Simulation summary

crystal	symmetry	method	result
C$_{28}$H$_{14}$I$_2$N$_4$S$_{12}$	P$\bar{1}$, No. 2	r2SCAN+rVV10	calculated band gap 0.00 eV
CsRbPtH2	R3m	r2SCAN+rVV10	electrons per atom (filled shells, H 1s) 1.4; band centre from the valence band top (filled shells, H 1s) -2.41 eV
Bi$_2$AlHf$_6$	P$\bar{6}$2m, No. 189	r2SCAN meta-GGA	electrons per atom (filled shells, Bi 6p) 3.6; band centre from the Fermi level (filled shells, Bi 6p) -3.85 eV
Ba5Ge2Te2	Cmce	r2SCAN+rVV10	hole mass (along c) 0.31 m_e; hole mass (along b) 0.32 m_e
BSCl	Pnma, No. 62	HSE06 hybrid DFT	calculated least direct gap 3.83 eV; calculated band gap with spin-orbit coupling 3.83 eV
Ra$_2$SbCl	R$\bar{3}$m, No. 166	r2SCAN+rVV10 shifted to the HSE06 gap	refractive index at long wavelengths 2.52; electronic permittivity 6.34; refractive index at 589 nm 2.94; birefringence at long wavelengths 0.022; birefringence at 589 nm 0.088; onset of direct absorption at 1 per μm 1.63 eV
Zn$_3$La$_4$Sb$_8$	I$\bar{4}$2m, No. 121	r2SCAN+rVV10	electrons per atom (filled shells, Sb 5s) 1.6; band centre from the Fermi level (filled shells, Sb 5s) -9.64 eV; electrons per atom (filled shells, Sb 5p) 3.7; band centre from the Fermi level (filled shells, Sb 5p) -2.98 eV
Ti3RhC	Cmcm	r2SCAN meta-GGA	elastic constant (C11) 342 GPa; elastic constant (C12) 119 GPa; elastic constant (C13) 95.5 GPa; elastic constant (C22) 275 GPa; elastic constant (C23) 153 GPa; elastic constant (C33) 320 GPa